Calculated properties

Pmc21 AlGaN2(010) on top of Fm-3m HfN(100)
functional: r2SCAN+rVV10
remark: this method missed its lab check
total (electronic + ionic) dielectric constant of the film's bulk phase along the interface normal: 8.62
optical dielectric constant of the film's bulk crystal along the film normal: 4.74